r2SCAN+rVV10//rev-vdW-DF2 run on CH3CHOH adsorbed on Mo(110) precovered with 1.1 PhMe per nm², simulation cell of 1.75 nm² in the surface plane (remark: the same calculation in rev-vdW-DF2 missed its lab check on clean surfaces) finished: ΔE_form with CH4, H2O and H2 gases as the energy reference = 1.12 eV
r2SCAN+rVV10 run on adsorbate-free W(110), band of the C-C stretch of CH bonded to two C and Ru (the lower in wavenumber of 2 such; one mode per cell) at the reacting site after the step RuCp2 → Ru(C5H5)* + C5H5*, lateral cell size 1.1 nm² (remark: such values missed their lab check in r2SCAN+rVV10; the product may have lower forms) finished: harmonic frequency = 1131 cm⁻¹, ω_harm (D in place of H) = 1073 cm⁻¹
r2SCAN ΔSCF on r2SCAN+rVV10 geometries run on hydroxylated monoclinic HfO2(001), with 7.6 bridging OH per nm², Zr atom (in C8H26N4Zr; bonded to 4 N, and to 2 O of the surface) of reacted Zr(NMe2)4 (turned into C8H26N4Zr (with H2 from the slab, on O)), coverage 0.95 per nm² (remark: its lab check passed, but had no case like this; its calibration, in a metal, may not carry over; other products may be lower; less sure for a transition metal in a compound) finished: BE(Zr 3d5/2) relative to E_vac of the surface prior to adsorption (single-line experimental calibration) = 186.44 eV
harmonic transition-state theory on rev-vdW-DF2 run on surface reaction CH3CHCH3_ads → CH3CCH3_ads + H_ads on NiSi(010) terminated by both Ni and Si atoms (axis convention b < a < c) (remark: this method missed its lab check on barriers) finished: log10(kf/s⁻¹) at 200 °C = 2.7, log10(kf/s⁻¹) at 300 °C = 4.6, log10(kf/s⁻¹) at 400 °C = 5.9, log10 of the backward rate constant in site⁻¹ s⁻¹ at 300 °C and unit coverages = 4.1
r²SCAN run on excess Co atom in non-crystalline ZrO2, +1 charge state, Fermi level at the middle of the gap, averaged over supercells using the most stable site in each (remark: not checked against measurements; a learned potential made the glass) finished: insertion energy relative to bulk Co = 0.30 eV, solution energy (atomic Co reference) = -4.33 eV
r2SCAN molecular dynamics run on single-layer MoS2 nanosheet, one impact of a neutral 50 eV Ar atom, incidence angle 55° from the surface normal, impact parameters 1.18 and 1.53 Å to two top-layer S atoms, slab at 0 K, depth measured from the topmost host atom, positive inward (remark: one trajectory, not a mean) finished: rise in potential energy 0.8 fs into the simulation = -0.02 eV, rise in potential energy 5 fs into the simulation = 0.01 eV, rise in potential energy 9.2 fs into the simulation = 0.09 eV, rise in potential energy 13.4 fs into the simulation = 0.30 eV, rise in potential energy 17.6 fs into the simulation = 1.36 eV, rise in potential energy 21.9 fs into the simulation = 5.33 eV
RPBE//rev-vdW-DF2 run on adsorbed Al(CH3)2 on Al3Sc(111) (mixed Al/Sc termination, Br precoverage 8.6 nm⁻²), simulation cell of 1.16 nm² in the surface plane (remark: the same calculation in rev-vdW-DF2 missed its lab check on clean surfaces; the layer rearranges into a higher form than its reference, and a lower one may exist; an adsorbed state may be short-lived; it binds differently on the clean surface) finished: adsorption energy penalty vs. the clean surface (positive = weaker binding) = 0.22 eV
harmonic transition-state theory on optB88-vdW//rev-vdW-DF2 run on decomposition of surface-bound SiHF3 to surface-bound SiHF2 and F on Si-terminated ZrSi2(021) (c < a < b) (remark: the same calculation in rev-vdW-DF2 missed its lab check on barriers; DFT didn't follow the whole path) finished: log10(kf/s⁻¹) at 200 °C = 6.4, log10(kf/s⁻¹) at 300 °C = 7.2, log10(kf/s⁻¹) at 400 °C = 7.8, log10 of the backward rate constant in site⁻¹ s⁻¹ at 300 °C and unit coverages = 2.7, log10 of the reactive sticking coefficient at 300 °C = -5.8
r2SCAN+rVV10 run on ZrO2 + 6.25 at.% Sr + 12.5 at.% Ta (cation basis), orthorhombic Pbca, antipolar, zero pressure, one Zr26Ta4Sr2O64 SQS (remark: not checked against measurements) finished: shortest axis of the pseudocubic unit cell = 5.044 Å, pseudocubic lattice parameter bpc, with apc ≤ bpc ≤ cpc = 5.097 Å, longest pseudocubic lattice constant = 5.270 Å
r2SCAN+rVV10 run on polar orthorhombic (Pca21) ZrO2 with Ca on 6.25% of the cation sites and compensating vacancies on 3.12% of the O sites, clamped to the polar phase's (001) plane at +2% biaxial strain, in its own lowest orientation, one quasi-random Zr30Ca2O62 cell finished: mean qB(Ca) = 1.60 e, mean qB(Zr) = 2.68 e, mean qB(O) = -1.35 e
r2SCAN with HSE06 band edges run on Zn4SeS3 (space group P-43m), Te on S's site, an ordered alloy, in the growth that favours it most, with chemical potentials relative to the elements of 0 eV for Te and -0.83 eV for S (remark: not converged with the cell's size; not checked against measurements) finished: charge-state +1 formation energy (EF at the VB maximum) = 0.19 eV
r2SCAN+rVV10 run on bilayer of GaSe-type Ga2SeTe (Se-Ga-Ga-Te from the bottom) in AbbA CaaC stacking, site letters run upward through the stack, cations lowercase and anions uppercase (remark: not checked against measurements) finished: relative stacking energy (AbbA BccB set to zero) = 4.52 meV per unit cell, potential step (top vacuum minus bottom vacuum) = 702.3 mV, interlayer electron transfer (bottom to top) = 0.43 ×10¹² cm⁻²
LAK on r2SCAN geometries run on amorphous InZnO_x (In/Zn = 1/2), In atom (bonded to 5 O; to 4 O without the defect; 2.98 Å from the defect) at an O vacancy holding one H (charge +1; as H on metal; the missing O was bonded to 1 In and 3 Zn; nearest metals Zn at 1.9 Å, Zn at 1.9 Å, In at 2.4 Å, Zn at 2.8 Å and In at 3.0 Å) (remark: such values missed their lab check, which had only other elements; a learned potential made the glass; includes a lasting rearrangement of the glass) finished: quadrupole coupling constant C_Q of ¹¹⁵In = -282 MHz
r²SCAN run on GaN, fluorine–germanium complex (F_N–Ge_Ga), total magnetic moment 0 μB for q = +3 and 1 μB for q = +2 (remark: one charge is never the lowest (negative U); the pair isn't bound at some charges; from an extrapolated curve; such values missed their lab check) finished: reorganization energy in charge state +2, from the optimized geometry of charge state +3 = 1.56 eV
r2SCAN+rVV10 run on α-cristobalite SiO2(101) surface with 4.9 single silanol groups/nm², reaction O-Si(SiCl3)Cl2* + iPrOH → O-Si(SiCl3)Cl(OiPr)* + HCl (co-reactant's ligand exchange; following O-H* + Si2Cl6 → O-Si(SiCl3)Cl2* + HCl; the grafted Si is bonded to one O of the surface; SiCl3 = trichlorosilyl), periodic cell with a 1.63 nm² cross section (remark: not checked against measurements) finished: pre-reaction adsorption energy (negative = energetically favorable) = -0.90 eV, energy of the separated products relative to the separated reactants = -0.36 eV, reaction energy ΔEr before product desorption, referenced to the separated reactants = -0.86 eV, desorption energy of the gaseous byproduct = 0.49 eV
r2SCAN molecular dynamics run on OH-terminated α-Al2O3(0001) with 15.3 bridging OH per nm², recoil ejection of Al from the surface, Al sitting 1.76 Å below the top atom, 6-fold coordinated to substrate O, kicked straight out along the normal, lateral cell area 1.37 nm², 0 K (remark: not checked against measurements; may be off, as the trajectory didn't conserve energy well) finished: estimated kinetic energy of outward center-of-mass motion of escaped Al(OH)3 for a recoil of 8.111 eV = 0.20 eV
r2SCAN+rVV10 with HSE06 band edges + a hydrogenic model with r2SCAN's band mass run on galena (PbS), interstitial silicon atom (Si_i), optimal growth conditions for doping, Si at 0 eV on a chemical-potential scale where the pure element is 0 (remark: a lower state may be missing; not checked against measurements) finished: charge-state +1 formation energy (EF at the VB maximum) = 1.62 eV, charge-state 0 formation energy (EF at the VB maximum) = 2.42 eV
HSE06 run on H_i point defect near the interface of a-La2O3 on a-SiO2, 3.5 Å from interface 2 in a-SiO2, bonded to 1 O for q = +1 and to 1 Si for q = -1 (remark: one site in one model; one charge is only metastable; not converged with the cell's size; its depth differs with its charge; this method missed its lab check) finished: +1/0 trap level above the valence band edge of amorphous La2O3 = 5.28 eV, (+1/0) charge transition level below the CBM of amorphous La2O3 = -0.56 eV, +1/0 trap level above the valence band edge of amorphous SiO2 = 7.48 eV, (+1/0) charge transition level below the CBM of amorphous SiO2 = -0.01 eV
r2SCAN+rVV10//rev-vdW-DF2 run on Hf(NH)F4(ads) → HfF4(ads) + NH(ads) on mixed-terminated (Hf/N) HfN(100) (remark: the same calculation in rev-vdW-DF2 missed its lab check) finished: ETS − EIS, with the adsorbed reactant as initial state = 2.50 eV
HSE06 run on zinc-blende GaP (space group F-43m), As migration by the vacancy mechanism, path: the lowest for long-range travel, on P's site, paired with a vacancy of P, charge -1 (remark: a rival form or path lies close; not checked against measurements) finished: pressure derivative of the migration barrier, dE_m/dP = 7.8 Å³, strain derivative of the migration barrier for biaxial strain in the (001) plane (tensile positive), minimum over orientations = -162 meV/%, dE_m/dε for in-plane biaxial strain, (001) plane (ε > 0 in tension, max. over orientations) = 120 meV/%, min. dE_m/dε over orientations (uniaxial stress ∥ [110], tensile ε > 0) = -119 meV/%, upper limit over orientations of the slope of hopping barrier versus tensile strain, uniaxial loading along [110] = 113 meV/%
harmonic transition-state theory on rev-vdW-DF2 run on reaction SiH3N(CH3)2* → N(CH3)2* + SiH3* on Ru/Si-terminated CsCl-type RuSi(110) precovered with 3.1 PF3 per nm², simulation cell of 0.97 nm² in the surface plane (remark: this method missed its lab check on clean surfaces' barriers; the surface itself rearranges; no saddle was found on the path; may be too fast, as any rise to the separated fragments isn't counted) finished: log10(kf/s⁻¹) at 200 °C = 1.9, log10(kf/s⁻¹) at 300 °C = 3.8, log10(kf/s⁻¹) at 400 °C = 5.1, log10(reaction probability per collision from the gas) at 300 °C, site blocking by the layer ignored = -1.3
r2SCAN+rVV10 run on CHF3 on clean Ta-terminated θ-TaN(0001), molecular adsorbate, areal density 1.12 nm⁻² (remark: this method missed its lab check; the surface is metastable, as it has a lower form) finished: adsorption energy (negative if bound) = -0.25 eV
PBEsol on r2SCAN geometries run on Pd on Ti's site in amorphous Ti35Al15N50, mean over sites (remark: not checked against measurements; a learned potential made the glass; some hops end in hardly any well; sites were chosen for an easy hop of the host's atom) finished: migration barrier into a neighboring Ti vacancy = 0.54 eV
LC-ωPBE-D3(BJ)/SMD//B3LYP-D4 run on the aqueous oxidation of the Si-P bond of SiH2(OH)-PH2 (a cluster model of phosphorus-doped silicon) by H2O2 with HCl, 3 further explicit waters, etchant at 1 mol/L, its parts already together, multistep oxidation (remark: this method missed its lab check) finished: Gibbs free energy of the reactant complex relative to the separated reactants at 25 °C = 17.8 kJ mol⁻¹, free energy of TS1 with respect to the isolated reactants at 25 °C (Si–O formation with 2 H transfers) = 54.5 kJ mol⁻¹, G_rel of the intermediate (adduct, 25 °C, separated reactants as reference) = 45.8 kJ mol⁻¹, ΔG(TS2) vs. separated reactants (P–O forming, Si–P and O–O breaking, H transfer, 25 °C) = 113.5 kJ mol⁻¹, Gibbs free energy change from the separated reactants to the product complex at 25 °C = -415.1 kJ mol⁻¹
ωB97M-V//ωB97X-D3(BJ) run on gas-phase ligand exchange TiCpCl3 + Al(CH3)3 → Ti(CH3)Cl3 + Al(CH3)2Cp finished: Eckart tunneling correction factor for the highest transition state at 100 °C = 1, Eckart tunneling correction factor for the highest transition state at 200 °C = 1, Eckart tunneling correction factor for the highest transition state at 300 °C = 1, Eckart tunneling correction factor for the highest transition state at 400 °C = 1
r²SCAN run on AlN (space group F-43m), in shear on (111) along [11-2], other stresses relaxed finished: d(Al–N) of the most stretched bond at shear strain γ = 38.5% = 1.925 Å, d(Al–N) of the most stretched bond at shear strain γ = 42% = 1.923 Å
ωB97M-V//ωB97X-D3(BJ) run on the gas-phase dissociative electron attachment e⁻ + Zr(tBu)(OMe)3 → Zr(OMe)3⁻ + tBu (remark: not checked against measurements) finished: thermochemical reaction threshold ΔE(0 K) = 2.35 eV
r²SCAN run on GaN (P63mc) at a doping level of 1.2×10²¹ cm⁻³ (2.78% substitution of Ga by Y), periodically repeated neutral dopants, lattice constants fixed at the undoped r2SCAN values, no SOC (remark: not checked against measurements) finished: valence-band shift ΔEv relative to the undoped crystal, aligned at the host cores = -0.042 eV, fraction of spectral weight preserved at the valence band edge = 98 %, proportion of the VBM wavefunction residing on Y = 1.1 %, host-core-aligned shift of the conduction band minimum (CBM) with doping = 0.046 eV, spectral weight PKm(k) of the conduction band edge state = 96 %, CBM weight on Y = 1.1 %
ωB97X-D3(BJ) run on transition state of the gas-phase ligand exchange Rh(Me-amd)(CO)2 + AlCl3 → RhCl(CO)2 + Al(Me-amd)Cl2, singlet path, step 2 of 2; Me-amd: N,N'-dimethylacetamidinate finished: d(Al–N) for the bond formed by the reaction = 1.94 Å, Mayer bond order of the Al–N bond formed in the reaction = 1.33
HSE06 ΔSCF run on SiO2-on-Si3N4 structure, Si atom (bonded to 1 O at 1.62 Å and 3 N at 1.72 to 1.79 Å; bonded to the added O; 3.1 Å into the amorphous Si3N4 from the interface) at interstitial O (charge 0; 2.4 Å into the amorphous Si3N4 from the interface) in a stack (remark: atoms' shifts narrowly missed their lab check; one small model of the interface; atoms move off their sites; the frozen core made Si's shifts 12% too large in test molecules) finished: Si 2p core-electron binding energy shift (ΔCEBE), zeroed at the interior average of the amorphous Si3N4 film without the defect = 0.60 eV
ωB97M-V//r2SCAN+rVV10 run on clean (110) surface of GaAs, reaction H2Se(g) → SeH* + H* (dissociative adsorption; SeH goes to the Ga atom and H to the As atom) at two bonded surface atoms (bare Ga and bare As), 1.35 nm² slab cell (remark: r2SCAN+rVV10 missed its lab check on barriers) finished: surface reaction barrier from the adsorbed reactant, E_act = 0.95 eV, transition-state energy relative to the separated reactants = 0.22 eV, reverse activation energy = 1.33 eV
r2SCAN on HSE06 geometries run on zinc-blende Si0.5Ge0.5, tin–vacancy complex (Sn_Ge–V_Si), an ordered alloy, charge -1, spin 1/2, about Cs symmetry, nucleus: Si with 3 Ge at 2.39 to 2.45 Å and 1 Sn at 2.73 Å, 4.29 Å from the atom with the most spin, mean of 2 alike (remark: sensitive to the k-mesh) finished: site spin magnetisation (Voronoi-cell integration) = 0.081 electrons